Calculated properties

1. L12 Pt3Ag in Pm-3m: GGA-PBEsol density 18.82 g/cm^3, mean nearest-neighbor separation 2.786 Å, length of lattice vector a 3.940 Å, mean bond length between the Pt site and its 12 nearest neighbours 2.786 Å; vs experimental value: a = 3.89 Å (L1_2)